PBE0@PBE gives the (11-20) surface of InBPSb [P3m1] (3.9 Å film) a computed energy gap of 2.12 eV.